We ran r²SCAN on trigonal MoSi7C8 in P3m1 and found that its DOS near EF (about ±0.4 eV) is 0.114 states/eV per atom. We ran GGA-PBEsol on the V(Ni)⁰ defect in cubic NiPdScMg in F-43m (32-atom cell) and found that its DOS near EF (about ±0.4 eV) is 0.624 states/eV per atom.